Calculated properties

low quartz (silicon(IV) oxide), Cu in an interstitial position next to Al replacing Si, charge -1, spin 1/2, about C2 symmetry, nucleus: Si with 4 O at 1.65 to 1.72 Å and 1 Cu at 2.30 Å, 2.3 Å from the atom with the most spin
functional: HSE06 hybrid DFT
remark: this charge is never the stable one; the isotropic part lacks core polarization
smallest-magnitude principal value of the ²⁹Si hyperfine tensor: -310 MHz
intermediate-magnitude principal value of the ²⁹Si hyperfine tensor: -316 MHz
largest-magnitude principal value of the ²⁹Si hyperfine tensor: -380 MHz

diamond cubic elemental silicon, substitutional Zn next to substitutional Sn, charge -1, spin 1/2, about C3v symmetry, nucleus: Si with 4 Si at 2.35 to 2.36 Å, 5.89 Å from the atom with the most spin, mean of 3 alike
functional: HSE06 hybrid DFT
remark: the isotropic part lacks core polarization
smallest-magnitude principal value of the ²⁹Si hyperfine tensor: -15.0 MHz
intermediate-magnitude principal value of the ²⁹Si hyperfine tensor: -15.6 MHz
largest-magnitude principal value of the ²⁹Si hyperfine tensor: -27.1 MHz

4H-carborundum, Fe replacing Si, 4H polytype, charge +2, spin 1, on the hexagonal site of Si, about C3v symmetry, nucleus: Si with 4 C at 1.87 to 1.93 Å, 3.11 Å from the atom with the most spin, mean of 3 alike
functional: HSE06 hybrid DFT
remark: may be spin-contaminated; the isotropic part lacks core polarization
smallest-magnitude principal value of the ²⁹Si hyperfine tensor: -8.09 MHz
intermediate-magnitude principal value of the ²⁹Si hyperfine tensor: -8.87 MHz
largest-magnitude principal value of the ²⁹Si hyperfine tensor: -12.0 MHz

beta-Si3N4 (P63/m), vacancy of N next to interstitial H, charge -3, spin 1/2, on the N site with 3 Si at a mean 1.74 Å, about Cs symmetry, nucleus: Si with 1 H at 1.57 Å, 3 N at 1.96 to 2.06 Å and 2 Si at 2.38 Å, with the most spin
functional: HSE06 hybrid DFT
remark: the isotropic part lacks core polarization
smallest-magnitude principal value of the ²⁹Si hyperfine tensor: -800 MHz
intermediate-magnitude principal value of the ²⁹Si hyperfine tensor: -809 MHz
largest-magnitude principal value of the ²⁹Si hyperfine tensor: -829 MHz